DFT results

crystal	space group	functional	result
SrPt₂Al₃	C2/m	DFT-r2SCAN	unscreened Drude plasma energy 3.87 eV; minimum Drude plasma frequency over polarization directions 2.86 eV; lowest plasmon energy ħω_pl 14.24 eV; quasi-static Q_LSPR (−ε1/ε2) at 633 nm 0.93; solar absorptance αs (opaque) 34 %; daylight transmittance of a 10 nm film 38 %
Sc₃SbPO	P2₁/m	DFT-r2SCAN	bulk resistivity times mean free path along the axis where the product is largest 54.5 ×10⁻¹⁶ Ω m²
NaNiPS4	I4/mcm	DFT-r2SCAN	heat of formation -0.66 eV per atom
KTl2PaS4	P2/m	r2SCAN+rVV10 shifted to the HSE06 gap	RI at 589 nm (almost normal to the bc plane) 2.56; refractive index along the b axis at 589 nm 2.74; refractive index (589 nm, 9° from c) 3.01
In₉Ga₂Bi	P4/mmm	DFT-r2SCAN	real part ε1 of the complex permittivity for 633 nm light -39; absorptive part ε2 of the complex permittivity for 633 nm light 22
PtAu₄	Cmmm	DFT-r2SCAN	spectral reflectance R(λ) at 450 nm 52 %; spectral reflectance R(λ) at 550 nm 57 %; spectral reflectance R(λ) at 633 nm 61 %; spectral reflectance R(λ) at 650 nm 62 %
ZrAu₂	P6/mmm	DFT-r2SCAN	nearest-neighbour Au–Au distance 2.72 Å; nearest-neighbour Zr–Zr distance 2.89 Å
Li₅NIBr	Imm2	r2SCAN + spin-orbit coupling	spin splitting ΔEVB 3 meV; conduction-band spin splitting 0.00 meV